DFT results

With r2SCAN+rVV10, we obtain for a surface W atom (bonded to 10 W, and to Ti and Br of the adsorbate; level with the adsorbate-free surface's top heavy atom; one of 4 alike) beside reacted TiBr4 (split into Br2Ti (on W) and 2 × Br (on W)) on clean W(110) surface (surface coverage 0.88 nm⁻²) (remark: other products may be lower) a shortest W–W bond length of 2.70 angstrom, a max. W-W bond distance of 3.20 angstrom, a bond length between surface W and adsorbate Ti of 2.64 angstrom and a bond length between surface W and adsorbate Br of 2.74 angstrom.